Computed values

CsSi (space group I41/acd), (112) surface | band alignment in G0W0 (on r²SCAN's bands) | quasiparticle ionisation energy (IE) from G_0W_0: 2.78 eV | one-shot GW electron affinity at the most stable facet: 0.69 eV
Sr12Fe7WO28 (space group P4mm) | r²SCAN+U | density: 5.62 g cm⁻³ | energy relative to competing phases: 8 meV/atom | D(E_F): 0.10 per eV per atom
BaSrGeSi3 (space group Pnma), (210) surface | r²SCAN | γ_surf: 0.5 J m-2
In2GeI8 (space group #12) | r²SCAN+rVV10 | shear modulus of elasticity: 6 GPa | Young's modulus E: 15 GPa
AlPd5Te(001) slab (space group #123) | r²SCAN (remark: on (001), next to Pd) | energy barrier for H2S dissociation from the molecularly adsorbed state (r²SCAN): 0.21 eV | transition-state (TS) energy for H2S splitting at the r2SCAN level: -0.17 eV
Cs3VO5 (space group #19) | r²SCAN | density: 4.31 g cm⁻³ | energy relative to competing phases: 73 meV/atom | cohesive energy: 4.35 eV/atom
ThSiC2 (space group #122) | r²SCAN | density: 8.42 g cm⁻³ | energy relative to competing phases: 290 meV/atom | cohesive energy: 6.59 eV/atom
BaCuGe (space group Pnma) | r²SCAN | shear modulus of elasticity: 16 GPa | Young's modulus E: 42 GPa
Ir2Ca5ICl (space group #140) | r²SCAN | V/N: 27 Å3/atom
HfHgSe2 (space group #164) | r²SCAN+rVV10 | formation enthalpy: -1.1 eV/atom
Be3CdPo4 (space group I-42m) | r²SCAN+rVV10 | formation enthalpy: -0.1 eV/atom
RaPo(100) slab (space group #225) | the study of adsorption in HSE06 (starting from r²SCAN+rVV10's structures) | E_ads(S) from HSE06: 0.45 eV